* Fr$_2$VOF$_4$·H$_2$O [C2/c, #15]: r2SCAN+U V atomic magnetic moment μ(V) 0.74 Bohr magnetons
* NbMnRuIr [F$\bar{4}$3m, #216]: r²SCAN Mn atomic magnetic moment μ(Mn) 3.97 Bohr magnetons, Ru atomic magnetic moment μ(Ru) 0.51 Bohr magnetons, Ir atomic magnetic moment μ(Ir) 0.35 Bohr magnetons
* HfMnFe [Imma, #74]: r²SCAN Hf atomic magnetic moment μ(Hf) -0.63 Bohr magnetons, Mn atomic magnetic moment μ(Mn) 2.55 Bohr magnetons, Fe atomic magnetic moment μ(Fe) 2.07 Bohr magnetons
* TiNbVW [F$\bar{4}$3m, #216]: r²SCAN Ti atomic magnetic moment μ(Ti) 0.77 Bohr magnetons, Nb atomic magnetic moment μ(Nb) 0.17 Bohr magnetons, V atomic magnetic moment μ(V) 1.51 Bohr magnetons, W atomic magnetic moment μ(W) -0.38 Bohr magnetons
* SrIrCl$_6$ [C2/m, #12]: r2SCAN+rVV10 Ir atomic magnetic moment μ(Ir) 0.49 Bohr magnetons
* Yb$_2$PdWO$_6$ [C2/m, #12]: r2SCAN+U Yb atomic magnetic moment μ(Yb) 0.52 Bohr magnetons, Pd atomic magnetic moment μ(Pd) 0.68 Bohr magnetons
* HgUI$_6$ [P$\bar{1}$, #2]: r2SCAN+rVV10 U atomic magnetic moment μ(U) 2.06 Bohr magnetons
* Na$_3$Ce$_2$Cl$_8$ [C2/m, #12]: r2SCAN+U Ce atomic magnetic moment μ(Ce) 1.41 Bohr magnetons